Calculated properties

| Formula | Space group | Theory | Mean atomic volume [Å³ per atom] |
|---|---|---|---|
| FePdNi$_2$ | No. 123 | EAM (force field) | 12.3 |